Computed values

We ran r²SCAN on RhAl [Pm-3m] (in tension along [111], other stresses relaxed) (remark: past the first instability in r2SCAN) and found that its d_min(Rh–Al) at peak stress (neighbor pairs of the unstrained lattice) is 2.53 angstrom, its longest Rh-Al distance at maximum stress among pairs that are neighbours in the undeformed lattice is 3.16 angstrom, its minimum Rh–Rh distance at maximum stress among atoms that are neighbors in the unstrained crystal is 3.12 angstrom, its d_max(Rh–Rh) at peak stress over the neighbour pairs of the undeformed lattice is 3.12 angstrom, its minimum Al–Al distance at maximum stress among atoms that are neighbors in the unstrained crystal is 3.12 angstrom and its d_max(Al–Al) at peak stress over the neighbour pairs of the undeformed lattice is 3.12 angstrom.